First-principles data

Q: What does DFT (PBEsol) give for Ge4SnSSe4 [R3m]?
A: The lowest zone-center optical phonon frequency (negative if imaginary) is 45.60 cm-1.

Task: estimate the PET-MAD-S 1.6 (machine-learned potential) result for SnGe5C2 [R3m].
Answer: Hill-averaged shear modulus G_H 44.02 GPa, E_Hill 111.5 GPa, stiffness matrix element C11 144.4 GPa, stiffness matrix element C12 41.45 GPa, stiffness matrix element C13 40.56 GPa and stiffness matrix element C33 188.8 GPa

Q: What does DFT (r2SCAN) give for Mg5HgO6 [P-6m2]?
A: The threshold energy for strong absorption (10 per micrometer) is 4.783 eV, the optical reflectivity at a wavelength of 589 nm is 8.977 %, the refractive index n (λ = 589 nm) is 1.835, the Im(ñ) at 589 nm is 0.163, the refractive index n (λ = 193 nm) is 1.898 and the Im(ñ) at 193 nm is 0.436.

Q: What does DFT (PBEsol) give for In3AlNP3 [Cm] (applied [001]–[010] shear of +1.8%) (remark: without LO-TO splitting)?
A: The top zone-centre optical mode is 478 cm-1.

Task: estimate the HSE06+D3(BJ) result for InGaSSe [P3m1] (+1.5% biaxial strain in the (0001) plane).
Answer: calculated lowest direct bandgap 1.127 eV

Task: estimate the HLE16 result for NaCd2InS4 [I-42m].
Answer: orientationally averaged effective hole mass (harmonic average) 0.905 m_0

Task: estimate the DFT-LDA result for Zn3STe2 [Imm2].
Answer: calculated band gap 0.89 eV

Task: estimate the DFT (r2SCAN) result for W2RuIr [I4/mmm].
Answer: theoretical density 18.53 g/cm^3, mean NN distance 2.749 Å, a-axis length 3.917 Å, length of lattice vector c 7.718 Å and avg. NN distance at the Ir site (12 neighbors) 2.756 Å